DFT results

When a neutral rhenium-on-selenium antisite defect (site 4 of 4) in ReWNb2Se8 in Pmm2 (24-atom cell) is calculated with PBEsol+DMFT, the largest lasting moment of a d shell in the paramagnet is 0.099 μB and the largest instantaneous moment of a d shell is 1.697 μB.
We ran PBEsol+DMFT on the (10-10) surface of Co3Fe2Ge in P-3m1 (10.3 Å film) and found that its largest lasting moment of a d shell in the paramagnet is 2.654 μB and its largest instantaneous moment of a d shell is 2.814 μB.